DFT results

SnCuTa6 in Pm-3
functional: MS-PBEl
calculated bandgap energy: 0.0 eV

TaGaO4 in Cmmm
functional: GW (G₀W₀@PBE)
calculated lowest direct bandgap: 3.461 eV